HSE06 gives Bi2ScHf3 (space group P-4m2) (remark: doubtful: it includes the strain energy of another functional's geometry) a ΔH_f of -0.17 eV atom⁻¹.
r²SCAN predicts that SnPb4S5 (space group R-3m) has a ΔH_f of -0.62 eV atom⁻¹.
r²SCAN predicts that Co2Nb2SiGe (space group P-4m2) has a ΔH_f of -0.59 eV atom⁻¹.
HSE06 predicts that Pt2V2TiTa3 (space group I4mm) has a ΔH_f of -0.48 eV atom⁻¹.
GGA-PBEsol gives Hf8Si (space group I4/mmm) a ΔH_f of -0.13 eV atom⁻¹.
RPA@r2SCAN predicts that ZrS (space group P-62m) has a ΔH_f of -1.59 eV atom⁻¹.
r2SCAN+SOC predicts that Rb4ZrTiP4 (space group I222) has a ΔH_f of -0.84 eV atom⁻¹.
LDA predicts that InAgAuCo (space group I-4m2) (remark: doubtful: it includes the strain energy of another functional's geometry) has a ΔH_f of 0.12 eV atom⁻¹.
r²SCAN predicts that Sn4MgSe5 (space group I4/m) has a ΔH_f of -0.59 eV atom⁻¹.
TM gives IrSbS (space group P21/c) (remark: doubtful: it includes the strain energy of another functional's geometry) a ΔH_f of -0.49 eV atom⁻¹.
LDA gives Pb3Sn2Se2Te3 (space group Imm2) (remark: doubtful: it includes the strain energy of another functional's geometry) a ΔH_f of -0.37 eV atom⁻¹.
vdW-DF predicts that LiNi3 (space group I4/mmm) (remark: doubtful: it includes the strain energy of another functional's geometry) has a ΔH_f of 0.03 eV atom⁻¹.